DFT results

Compound	Symmetry	Theory	Result
rhombohedral MgHfZr2	R3m, rhombohedral	r2SCAN meta-GGA	energy width ΔE of the hyperbolic window 0.00 eV; average imaginary part of the interband relative permittivity (800–2500 nm) 46
LaYIr	C2/m	r2SCAN meta-GGA	ωp 3.80 eV; root-mean-square Fermi velocity 3.72 ×10⁵ m/s; ρ0 × λ 14.0 ×10⁻¹⁶ Ω m²; lowest free-carrier plasma energy 3.10 eV; maximum Drude plasma frequency 4.71 eV; ρλ product along the best axis 10.5 ×10⁻¹⁶ Ω m²
La4FeRu3As4O4	P-4m2	r2SCAN meta-GGA	number of electrons in occupied 5d states per La atom 1.4; DOS-weighted average of E − EF over occupied La 5d states -4.23 eV; number of electrons in occupied 4f states per La atom 0.2; DOS-weighted average of E − EF over occupied La 4f states -3.38 eV; number of electrons in occupied 3d states per Fe atom 6.7; DOS-weighted average of E − EF over occupied Fe 3d states -2.76 eV
tetragonal CaSc4Ni5	P4/mmm, tetragonal	r2SCAN meta-GGA	reflectance (λ = 450 nm) 38 %; reflectance (λ = 550 nm) 36 %; reflectance (λ = 633 nm) 47 %; reflectance (λ = 650 nm) 50 %